First-principles data

Crystal, Space group, Case, Theory, Remark, Highest-frequency Γ mode without LO–TO splitting [cm-1]
Sc2Co3Ga, R-3m, -1% uniaxial deformation along [1-100], HSE06, without LO-TO splitting, 365